First-principles data

r2SCAN run on K2(HCO3)F·H2O in P2_1/m finished: rms atomic displacement of potassium per Cartesian direction at 298 K = 0.162 Å, rms atomic displacement of hydrogen per Cartesian direction at 298 K = 0.192 Å, rms atomic displacement of carbon per Cartesian direction at 298 K = 0.145 Å, rms atomic displacement of oxygen per Cartesian direction at 298 K = 0.175 Å, rms atomic displacement of fluorine per Cartesian direction at 298 K = 0.160 Å
r2SCAN run on GdBi2AuO6 in P2/m finished: rms atomic displacement of gadolinium per Cartesian direction at 298 K = 0.078 Å, rms atomic displacement of bismuth per Cartesian direction at 298 K = 0.078 Å, rms atomic displacement of gold per Cartesian direction at 298 K = 0.072 Å, rms atomic displacement of oxygen per Cartesian direction at 298 K = 0.091 Å
r2SCAN run on Sr2BN2Cl in Pnma finished: rms atomic displacement of strontium per Cartesian direction at 298 K = 0.104 Å, rms atomic displacement of boron per Cartesian direction at 298 K = 0.099 Å, rms atomic displacement of nitrogen per Cartesian direction at 298 K = 0.112 Å, rms atomic displacement of chlorine per Cartesian direction at 298 K = 0.119 Å
r2SCAN+rVV10 run on C10H8CdN2O2S2 in P2_1/c finished: rms atomic displacement of nitrogen per Cartesian direction at 298 K = 0.129 Å, rms atomic displacement of hydrogen per Cartesian direction at 298 K = 0.209 Å, rms atomic displacement of cadmium per Cartesian direction at 298 K = 0.143 Å, rms atomic displacement of carbon per Cartesian direction at 298 K = 0.146 Å, rms atomic displacement of oxygen per Cartesian direction at 298 K = 0.142 Å, rms atomic displacement of sulfur per Cartesian direction at 298 K = 0.145 Å
r2SCAN+rVV10 run on Ba2CaAl2P4 in C2/m finished: rms atomic displacement of barium per Cartesian direction at 298 K = 0.103 Å, rms atomic displacement of calcium per Cartesian direction at 298 K = 0.094 Å, rms atomic displacement of aluminum per Cartesian direction at 298 K = 0.089 Å, rms atomic displacement of phosphorus per Cartesian direction at 298 K = 0.089 Å
r2SCAN run on petzite (Ag3AuTe2) finished: rms atomic displacement of silver per Cartesian direction at 298 K = 0.189 Å, rms atomic displacement of gold per Cartesian direction at 298 K = 0.183 Å, rms atomic displacement of tellurium per Cartesian direction at 298 K = 0.152 Å
r2SCAN run on TiGeO4 in P2_1/c finished: rms atomic displacement of titanium per Cartesian direction at 298 K = 0.076 Å, rms atomic displacement of germanium per Cartesian direction at 298 K = 0.057 Å, rms atomic displacement of oxygen per Cartesian direction at 298 K = 0.066 Å
r2SCAN run on BiMgMnO6 in P-1 finished: rms atomic displacement of bismuth per Cartesian direction at 298 K = 0.077 Å, rms atomic displacement of magnesium per Cartesian direction at 298 K = 0.092 Å, rms atomic displacement of manganese per Cartesian direction at 298 K = 0.067 Å, rms atomic displacement of oxygen per Cartesian direction at 298 K = 0.087 Å
r2SCAN+rVV10 run on LaAg3Se3 in R-3 finished: rms atomic displacement of silver per Cartesian direction at 298 K = 0.152 Å, rms atomic displacement of lanthanum per Cartesian direction at 298 K = 0.104 Å, rms atomic displacement of selenium per Cartesian direction at 298 K = 0.115 Å
r2SCAN+rVV10 run on Ba3AgUS6 in R-3c finished: rms atomic displacement of silver per Cartesian direction at 298 K = 0.390 Å, rms atomic displacement of barium per Cartesian direction at 298 K = 0.113 Å, rms atomic displacement of uranium per Cartesian direction at 298 K = 0.087 Å, rms atomic displacement of sulfur per Cartesian direction at 298 K = 0.122 Å
r2SCAN run on Zr6O in P-31m finished: rms atomic displacement of zirconium per Cartesian direction at 298 K = 0.074 Å, rms atomic displacement of oxygen per Cartesian direction at 298 K = 0.075 Å
r2SCAN run on TaPtGa in F-43m finished: rms atomic displacement of tantalum per Cartesian direction at 298 K = 0.056 Å, rms atomic displacement of platinum per Cartesian direction at 298 K = 0.058 Å, rms atomic displacement of gallium per Cartesian direction at 298 K = 0.069 Å
r2SCAN run on CuRhF6 in R-3 finished: rms atomic displacement of copper per Cartesian direction at 298 K = 0.077 Å, rms atomic displacement of rhodium per Cartesian direction at 298 K = 0.072 Å, rms atomic displacement of fluorine per Cartesian direction at 298 K = 0.101 Å
r2SCAN run on TaMnP in Pnma finished: rms atomic displacement of tantalum per Cartesian direction at 298 K = 0.058 Å, rms atomic displacement of manganese per Cartesian direction at 298 K = 0.060 Å, rms atomic displacement of phosphorus per Cartesian direction at 298 K = 0.059 Å
r2SCAN run on AgZr2(PO4)3 in R-3c finished: rms atomic displacement of silver per Cartesian direction at 298 K = 0.373 Å, rms atomic displacement of zirconium per Cartesian direction at 298 K = 0.073 Å, rms atomic displacement of phosphorus per Cartesian direction at 298 K = 0.077 Å, rms atomic displacement of oxygen per Cartesian direction at 298 K = 0.117 Å
r2SCAN+U run on MnIn2TiO6 in R3 finished: rms atomic displacement of manganese per Cartesian direction at 298 K = 0.078 Å, rms atomic displacement of indium per Cartesian direction at 298 K = 0.068 Å, rms atomic displacement of titanium per Cartesian direction at 298 K = 0.066 Å, rms atomic displacement of oxygen per Cartesian direction at 298 K = 0.078 Å